Computed values

With r²SCAN, we obtain for AlSc2N3 (Immm, orthorhombic) (+0.5% (001) biaxial strain) a hole mass (harmonic mean over directions) of 0.417 m_e, an energy relative to the unstrained cell of 0.844 meV/atom and a mean in-plane stress, positive in tension of 2.572 GPa.

Calculations on defect chalcopyrite cadmium thioaluminate (I-4, tetragonal) (under an applied pressure of 6 GPa) with GGA-PBE (remark: doubtful) yield a hole mass (harmonic mean over directions) of 0.557 m_e.

With GGA-PBE, we obtain for Mg5Zn2O7 (C2/m) (+1.5% biaxial strain in the (100) plane) (remark: doubtful) a hole mass (harmonic mean over directions) of 1.431 m_e.

Calculations on TiSnBa2O6 (P4mm, tetragonal) (applied [001]–[100] shear of +1.5%) with GGA-PBEsol (remark: doubtful) yield a hole mass (harmonic mean over directions) of 1.109 m_e.

Calculations on MoW3Se6Te2 (P3m1, trigonal) (+0.75% (0001) biaxial strain) with rev-vdW-DF2 yield a hole mass (harmonic mean over directions) of 0.883 m_e.

With MS2, we obtain for a 2D slab of SnSSe a hole mass (harmonic mean over directions) of 0.503 m_e.

Calculations on TiHf3O8 (P4/mmm, tetragonal) (lattice fixed to that of Hf3ZrO8) with GGA-PBEsol (remark: doubtful) yield a hole mass (harmonic mean over directions) of 0.638 m_e.

Calculations on ZnMg2O3 (P-3m1, trigonal) (+2% (0001) biaxial strain) with GGA-PBEsol yield a hole mass (harmonic mean over directions) of 1.101 m_e, an energy relative to the unstrained cell of 8.043 meV/atom and a mean in-plane stress, positive in tension of 6.888 GPa.

Calculations on Ge2SiN4 (Pm) with AM05 (remark: doubtful) yield a hole mass (harmonic mean over directions) of 5.715 m_e.

With GGA-PBE, we obtain for Ti2N2O (Cmc21) (+1.5% uniaxial strain along [100], other dimensions held) (remark: doubtful) a hole mass (harmonic mean over directions) of 1.967 m_e.

Calculations on In2Sc2YN5 (R-3m, rhombohedral) (+1% (11-20) biaxial strain) with GGA-PBE yield a hole mass (harmonic mean over directions) of 0.431 m_e.

Calculations on SnZrO4 (C2, monoclinic) (+1.5% (001) biaxial strain) with GGA-PBEsol (remark: doubtful) yield a hole mass (harmonic mean over directions) of 3.287 m_e.

With GGA-PBE, we obtain for HfGe3O8 (P2/m, monoclinic) a hole mass (harmonic mean over directions) of 1.598 m_e.

With GLLB-SC, we obtain for Rb4Si2GeCS2 (Cm, monoclinic) (uniaxial [100] strain of +2.4%) (remark: doubtful) a hole mass (harmonic mean over directions) of 2.096 m_e.

With GGA-PBEsol, we obtain for HgMg2S3 (P3m1, trigonal) a hole mass (harmonic mean over directions) of 0.363 m_e.

Calculations on TiHfSrPbO6 (Pmm2, orthorhombic) with GGA-PBEsol yield a hole mass (harmonic mean over directions) of 0.539 m_e.

Calculations on 2H-silicon carbide (uniaxial [11-20] strain of -1.5%) with GLLB-SC yield a hole mass (harmonic mean over directions) of 0.819 m_e. When unstrained SiC (4H, P63mc) is measured, the hole mass is 1 m_e (300 K).

Calculations on GeZrO4 (Pc) (on the lattice of HfZrO4) with PBE+U (remark: doubtful) yield a hole mass (harmonic mean over directions) of 2.364 m_e.

With AM05, we obtain for barium monoferrite (Fe2BaS4) (under biaxial strain of +2.4% in the (001) plane, other dimensions fixed) a hole mass (harmonic mean over directions) of 2.126 m_e and a largest spin moment on one atom of 2.726 μB.

Calculations on HfSi2O6 (C222) with GGA-PBEsol (remark: doubtful) yield a hole mass (harmonic mean over directions) of 1.961 m_e.

Calculations on AlB5P6 (P-6m2) with PBE+D3(BJ) yield a hole mass (harmonic mean over directions) of 0.499 m_e.

With GGA-PBEsol, we obtain for Ga4AlN5 (I-4m2) (+1.5% biaxial strain in the (100) plane) a hole mass (harmonic mean over directions) of 0.414 m_e, an energy relative to the unstrained cell of 6.296 meV/atom and a mean in-plane stress, positive in tension of 5.871 GPa.

With WC, we obtain for Ba3ZrTi2O9 (P4mm) (at 15 GPa) (remark: doubtful) a hole mass (harmonic mean over directions) of 1.148 m_e.

With GGA-PBE, we obtain for ZnMgSe2 (R-3m, rhombohedral) (uniaxial [0001] strain of -2%) (remark: doubtful: the gap is so narrow that the bands may be inverted) a hole mass (harmonic mean over directions) of 0.550 m_e.